DFT (LDA) run on CsClF₆ (R-3m), -2% [11-20] uniaxial strain finished: mean atomic volume = 15.9 Å^3/atom
MACE-MPA-0+D3(BJ) (machine-learned potential) run on Mg₂Zn₃STe₄ (R3m), +0.5% isotropic strain within the (11-20) plane finished: mean atomic volume = 28.4 Å^3/atom
optB88-vdW run on Rb₄KH₅ (R-3m) finished: mean atomic volume = 24.0 Å^3/atom
DFT-PBEsol run on PdCo₈ (I4/mmm) finished: mean atomic volume = 11.0 Å^3/atom
DFT-r2SCAN run on ZrTiMo (I4mm) finished: mean atomic volume = 18.4 Å^3/atom
DFT-PBEsol run on Hg4SSeTe2 (I-42m), +1.2% uniaxial strain along [110] finished: mean atomic volume = 30.7 Å^3/atom
DFT-r2SCAN run on FrK₂I₂Br (Cm) finished: mean atomic volume = 46.9 Å^3/atom
DFT-HSE06 run on Ca₂Mg₂AsSe₂Cl (Imm2) finished: mean atomic volume = 23.7 Å^3/atom